B1 HgS, using the CdS cell parameters by CHGNet 0.3.0 (machine-learned potential) → modulus of rigidity (Hill average) 9.12 GPa, Hill-averaged Young's modulus 26.47 GPa, C11 117.5 GPa, C12 79.21 GPa, C44 5.27 GPa, Hill-averaged Poisson ratio 0.452
Al3PAs2 [Imm2] by GFN1-xTB (tight binding) → modulus of rigidity (Hill average) 31.73 GPa, Hill-averaged Young's modulus 82.45 GPa, Hill-averaged Poisson ratio 0.299, Vickers hardness (empirical model) 4.792 GPa, longitudinal acoustic velocity (polycrystalline average) 5.732 km/s, isotropic aggregate VS 3.069 km/s
ordered K0.6Na0.4Br [I4/mmm, No. 139] by PET-MAD-S 1.6 (machine-learned potential) → modulus of rigidity (Hill average) 10.52 GPa, Hill-averaged Young's modulus 26.24 GPa, C11 30.56 GPa, C12 15.80 GPa, C13 5.46 GPa, C33 41.46 GPa
SiO2 [I41/amd, No. 141] by vdW-DF-C09 → modulus of rigidity (Hill average) 149.8 GPa, Hill-averaged Young's modulus 368.7 GPa, C11 493.1 GPa, C12 105.4 GPa, C13 135.0 GPa [experiment: SiO2 (amorphous, fused silica): shear modulus 31.2 GPa (listed as c44 of the isotropic solid); SiO2 (amorphous, silica glass): Young's modulus 69 GPa (fibre)]